Calculated properties

PBE+D3(BJ) run on MoS2Te2W (P3m1), sheared by +4.5% between the [1-100] and [0001] axes finished: mean NN distance = 2.538 Å, minimum first-shell coordination distance d_min of S = 2.416 Å, longest center-to-vertex distance in the S coordination polyhedron = 2.443 Å
DFT-LDA run on HfSSe, ultrathin sheet finished: mean NN distance = 2.543 Å, separation of the outermost nuclei along the surface normal = 3.184 Å, lattice parameter a = 3.625 Å, b-axis length = 6.258 Å, mean distance between the hafnium site and the 6 closest atoms = 2.573 Å
rev-vdW-DF2 run on ordered WSe1.5Te0.5 (P3m1), (0001) in-plane biaxial strain of +3%, no out-of-plane cell relaxation finished: mean NN distance = 2.603 Å, minimum first-shell coordination distance d_min of Te = 2.733 Å, longest center-to-vertex distance in the Te coordination polyhedron = 2.733 Å
DFT (PBE) run on Fe3Co2Pd5 (C2/m), +1.6% biaxial strain in the (100) plane, other dimensions held finished: mean NN distance = 2.668 Å, minimum first-shell coordination distance d_min of Co = 2.675 Å, longest center-to-vertex distance in the Co coordination polyhedron = 2.739 Å
DFT (PBE) run on BaHfO6PbSr (Pmm2), in the unit cell of BaSrHfTiO6 finished: mean NN distance = 2.190 Å, mean distance between the lead site and the 5 closest atoms = 2.070 Å
DFT (PBE) run on N2SnZn (R3m), in the unit cell of ZnGeN2 finished: mean NN distance = 1.957 Å, mean distance between the tin site and the 4 closest atoms = 2.023 Å
DFT (PBEsol) run on Al3P2As (Imm2), on the lattice of Ga3P2As finished: mean NN distance = 2.370 Å, mean distance between the aluminum site and the 4 closest atoms = 2.386 Å
DFT (PBEsol) run on SbTe2, ultrathin sheet, in the unit cell of CoTe2 finished: mean NN distance = 2.922 Å, separation of the outermost nuclei along the surface normal = 4.154 Å, mean distance between the antimony site and the 6 closest atoms = 2.922 Å